Computed values

[GGA-PBEsol] Li2Nb2SSe3 (space group #156): me* = 0.50 mₑ
[GGA-PBEsol] Sc3Te4 (space group #12): N(E) within ~0.2 eV of EF = 0.508 states/eV per atom
[PBEsol+D3(BJ)] In8N5As3 (space group P3m1), neutral N vacancy (site 1 of 5), 48-atom cell, from the pure elements (remark: doubtful: it includes the strain energy of another functional's geometry): energy of formation = 0.29 eV
[r²SCAN] Br5Fr2Na3 (space group #12): me* = 0.34 mₑ
[GGA-PBEsol] CdSe2Te3Zn4 (space group #160): bulk modulus = 52 GPa
[GAM] Nb3FeNi (space group Fmmm) (remark: doubtful: it includes the strain energy of another functional's geometry): ΔEf = 0.26 eV per atom
[MACE-MPA-0 (machine-learned potential)] SrPtIn (space group Pnma), (010) surface, 9.1 Å film: surface energy per unit area = 0.71 J m-2
[HSE] AlSr (space group #166), (11-20)-oriented surface, thickness t = 4.5 Å (remark: doubtful: it includes the strain energy of another functional's geometry): surface energy per unit area = 0.67 J m-2
[GGA-PBEsol] H6Na2Pd (space group #225), (111)-oriented surface, thickness t = 16.7 Å: surface energy per unit area = 0.19 J m-2
[r²SCAN] CdHg2Mg2S4Se (space group #44): N(E) within ~0.4 eV of EF = 0.193 states/eV per atom
[optB88-vdW] InIrY2 (space group #123): average Fermi velocity = 4.856 10⁵ m/s
[vdW-DF-C09] AlC4TaTi6 (space group #187), neutral carbon monovacancy (V_C) (site 2 of 2), cell size N_atoms = 48: N(E) within ~0.4 eV of EF = 0.519 states/eV per atom
[SCAN+rVV10] Ag3LaPt2 (space group #191), substitutional yttrium impurity at the lanthanum site (Y_La), substitution level 1/6: ΔE_sub = 0.32 eV
[GGA-PBEsol] Co5Ni3Ru2 (space group #156), substitutional iron impurity at the cobalt site (Fe_Co) (next to 9 Co and 3 Ru), x_Fe = 20% (remark: doubtful): net spin magnetic moment per cell = 7.894 Bohr magnetons
[HSE] C6CrTa5 (space group #2), neutral carbon monovacancy (V_C) (next to 1 Cr and 5 Ta), cell size N_atoms = 36: N(E) within ~0.4 eV of EF = 0.234 states/eV per atom, spin polarization near the Fermi level = 1.00 %, net spin magnetic moment per cell = 7.338 Bohr magnetons, largest atomic spin magnetic moment = 2.554 Bohr magnetons
[OFR2] C2Cr3Si2Ti (space group #156), substitutional chlorine impurity at the carbon site (Cl_C) (next to 3 Cr and 3 Ti), substitution level 1/8: N(E) within ~0.4 eV of EF = 0.688 states/eV per atom, spin polarization near the Fermi level = 9.03 %, largest atomic spin magnetic moment = 1.168 Bohr magnetons